Q: What does r²SCAN+rVV10 with HSE06 band edges give for wurtzite-type AlN(11−20) with a Ca(111) overlayer?
A: The electron barrier is 2.68 eV.

Q: What does HSE06 with spin–orbit coupling give for the interface of In0.125Al0.4375Ga0.4375Sb with InAs0.125P0.3125Sb0.5625 (substrate: GaSb(110))?
A: The electron barrier from the first layer into the second is -0.739 eV, the hole barrier from the first layer into the second is 0.074 eV, the calculated first layer's gap is 1.008 eV and the calculated second layer's gap is 0.343 eV.

Task: estimate the r2SCAN meta-GGA result for AlAs(001) contacted by RuGa.
Answer: interface energy 0.86 J/m²

Q: What does r²SCAN with HSE06 band edges give for a-Al2O3 with a Ta3Y metal gate (remark: a learned potential made the glass; doubtful)?
A: The hole barrier is 4.937 eV.